DFT results

tetragonal Fe4Mn3 (#107), (100) face, 3.7-Å-thick slab | GGA-PBEsol (remark: doubtful) | surface formation energy 3.35 J m-2
rhombohedral Nb3HfCa4N8 (#166), neutral C_i, supercell of 32 atoms | HSE | electronic density of states near the Fermi level (within about 0.4 eV) 0.165 states/eV per atom
orthorhombic Ga4NAs2Sb (#42) | GGA-PBEsol | volume 20.3 Å³ per atom
tetragonal FeCd4OSe4 (#82) | r²SCAN | net magnetization 0.40 μB per atom